Calculated properties

PET-OMat-S+D3(BJ) (machine-learned potential) gives BrH2La [R-3m, No. 166] (under +1.5% shear between [11-20] and [0001]) a strain energy of 0.144 meV/atom and a shearing stress of 0.163 GPa.

PET-OMat-S (machine-learned potential) gives B4GaP5 [R3m, No. 160] ((0001)-plane biaxial strain: -1.5%) a strain energy of 5.059 meV/atom and a half-trace of the in-plane stress tensor (compression negative) of -4.199 GPa.

DFT-HSE06 predicts that Sc6SeTe [Amm2, No. 38] ((001)-plane biaxial strain: +3%) has a strain energy of 18.54 meV/atom and a half-trace of the in-plane stress tensor (compression negative) of 4.073 GPa.

PET-MAD-S 1.6 (machine-learned potential) gives the rhenium boride ReB3 [R-3m, No. 166] ((0001)-plane biaxial strain: -3%) a strain energy of 28.30 meV/atom and a half-trace of the in-plane stress tensor (compression negative) of -18.62 GPa.

DFT-PBEsol predicts that the zirconium platinum silicide ZrPtSi [Pnma, No. 62] (+3.6% strain along [100], no Poisson relaxation) has a strain energy of 18.66 meV/atom and a uniaxial stress (tension positive) of 9.875 GPa.

DFT-PBEsol predicts that the magnesium niobium oxide Mg3Nb6O11 [P-3m1, No. 164] (+1.5% (10-10) biaxial strain, out-of-plane dimension fixed) has a strain energy of 6.723 meV/atom and a half-trace of the in-plane stress tensor (compression negative) of 6.408 GPa.

PET-OMat-S (machine-learned potential) predicts that the calcium palladium phosphide CaPdP [P6_3/mmc, No. 194] (+2% (10-10) biaxial strain, out-of-plane dimension fixed) has a strain energy of 7.486 meV/atom and a half-trace of the in-plane stress tensor (compression negative) of 2.825 GPa.

DFT-PBEsol predicts that O7Si2Y2 [Fd-3m, No. 227] (uniaxially strained by +1% along [110]) has a strain energy of 1.029 meV/atom and a uniaxial stress (tension positive) of 3.361 GPa.

DFT-PBEsol gives AgCuHgSnTe4 [I-4] (-3% uniaxial strain along [100]) a strain energy of 2.517 meV/atom and a uniaxial stress (tension positive) of -0.809 GPa.

DFT-PBEsol predicts that the manganese nitride Mn4N [Pm-3m, No. 221] ((110)-plane biaxial strain: -1.5%) (remark: doubtful) has a strain energy of 7.540 meV/atom and a half-trace of the in-plane stress tensor (compression negative) of -8.368 GPa.

SevenNet-0 (machine-learned potential) predicts that TiAu4 intermetallic [I4/m, No. 87] (+3% strain along [110], no Poisson relaxation) has a strain energy of 7.006 meV/atom and a uniaxial stress (tension positive) of 4.065 GPa.

DFT-PBEsol gives O2Si [P6_222, No. 180] (+1.6% strain along [0001], no Poisson relaxation) a strain energy of 2.136 meV/atom and a uniaxial stress (tension positive) of 3.099 GPa.

MACE-MPA-0 (machine-learned potential) predicts that Y3IrAl3SnGe [P-6] (-1.5% uniaxial strain along [11-20]) has a strain energy of 1.397 meV/atom and a uniaxial stress (tension positive) of -1.448 GPa.

PET-OMat-S (machine-learned potential) gives VRu3 [P63/mmc] (+1.8% shear strain between [0001] and [11-20]) a strain energy of 1.149 meV/atom and a shearing stress of 1.422 GPa.

DFT-PBEsol gives CdHgSSe [P3m1] (-1.6% biaxial strain in the (0001) plane) a strain energy of 3.914 meV/atom and a half-trace of the in-plane stress tensor (compression negative) of -1.393 GPa.

DFT-r2SCAN predicts that the cesium potassium yttrium bromide Cs2KYBr6 [Fm-3m, No. 225] ((001)-plane biaxial strain: +1.2%) has a strain energy of 1.252 meV/atom and a half-trace of the in-plane stress tensor (compression negative) of 0.454 GPa.

DFT-r2SCAN predicts that the indium gallium aluminum arsenide In3Ga4AlAs8 [Pm, No. 6] ((010)-plane biaxial strain: -1%) has a strain energy of 2.240 meV/atom and a half-trace of the in-plane stress tensor (compression negative) of -1.402 GPa.

DFT-PBEsol predicts that Hf4ZrSnN8 [Amm2] (-1.2% uniaxial strain along [010]) has a strain energy of 2.996 meV/atom and a uniaxial stress (tension positive) of -6.614 GPa.

rVV10 predicts that the hafnium zirconium selenide HfZrSe10 [Amm2, No. 38] ((001)-plane biaxial strain: -3.6%) has a strain energy of 27.04 meV/atom and a half-trace of the in-plane stress tensor (compression negative) of -4.743 GPa.

rVV10 gives C10H10O2S2 [C2/c, No. 15] ((010)-plane biaxial strain: -0.75%) a strain energy of 0.131 meV/atom and a half-trace of the in-plane stress tensor (compression negative) of -0.281 GPa.

MACE-MPA-0 (machine-learned potential) predicts that AlSbSi [P3m1, No. 156] ((11-20)-plane biaxial strain: -1.5%) has a strain energy of 4.021 meV/atom and a half-trace of the in-plane stress tensor (compression negative) of -1.635 GPa.

CHGNet 0.3.0 (machine-learned potential) predicts that Cl2H4MnO2 [C2/m, No. 12] (uniaxially strained by -3% along [001]) (remark: not the ground state; doubtful: it relaxed to a cell whose proportions differ from the given one's by over 8%) has a strain energy of 0.631 meV/atom and a uniaxial stress (tension positive) of -0.440 GPa.

r²SCAN+rVV10 predicts that C12H4I4O2S4 [P-1, No. 2] (+1% (100) biaxial strain, out-of-plane dimension fixed) has a strain energy of 0.335 meV/atom and a half-trace of the in-plane stress tensor (compression negative) of 0.316 GPa.

HISS+SOC gives CSi9Sn4 [Cm, No. 8] (uniaxially strained by +0.8% along [001]) a strain energy of 0.790 meV/atom and a uniaxial stress (tension positive) of 1.451 GPa.

DFT-PBEsol gives the calcium silver antimonide CaAgSb [Pnma, No. 62] ((001)-plane biaxial strain: +1%) a strain energy of 1.159 meV/atom and a half-trace of the in-plane stress tensor (compression negative) of 0.860 GPa.

rigid-ion Morse (force field) predicts that orthorhombic O3SrZr [Pnma, No. 62] (uniaxially strained by +2.4% along [100]) has a strain energy of 5.072 meV/atom and a uniaxial stress (tension positive) of 4.879 GPa.

DFT-r2SCAN predicts that AsNbPTa [Cm, No. 8] (under +1.5% shear between [100] and [010]) has a strain energy of 1.225 meV/atom and a shearing stress of 1.567 GPa.

PET-MAD-S 1.6+D3(BJ) (machine-learned potential) predicts that Al5PSb4 [R3m, No. 160] ((0001)-plane biaxial strain: +1%) has a strain energy of 2.099 meV/atom and a half-trace of the in-plane stress tensor (compression negative) of 1.193 GPa.

vdW-DF-C09 predicts that MoO3-II (under +1.5% shear between [100] and [010]) has a strain energy of 0.596 meV/atom and a shearing stress of 1.049 GPa.

r²SCAN+D3(BJ) gives Ga7InSe6Te2 [P3m1, No. 156] ((0001)-plane biaxial strain: +0.8%) a strain energy of 1.024 meV/atom and a half-trace of the in-plane stress tensor (compression negative) of 0.845 GPa.

MACE-MPA-0 (machine-learned potential) predicts that Au4Ag2Cd3 intermetallic [C2/m, No. 12] (-2.4% (010) biaxial strain, out-of-plane dimension fixed) has a strain energy of 15.46 meV/atom and a half-trace of the in-plane stress tensor (compression negative) of -5.754 GPa.

PET-OMat-S (machine-learned potential) gives rock-salt ZnS [Fm-3m] (-2.4% biaxial strain in the (001) plane, other dimensions held) a strain energy of 11.11 meV/atom and a half-trace of the in-plane stress tensor (compression negative) of -5.092 GPa.